Task: estimate the hybrid DFT (HSE06) result for interstitial H in the GeO2/Ge(001) interface region (distance to interface 1 = 0.8 Å, in a-GeO2, CN(O) = 1 at q = +1, CN(O) = 1 at q = -1) (remark: one site in one model; shallow levels aren't counted; includes a wider rearrangement of the stack; the H stays a proton, with its electrons on the stack's own atoms).
Answer: stable charge state q for EF = EV (Ge) 1 e and stable charge q with the Fermi energy at the bottom of the Ge conduction band -1 e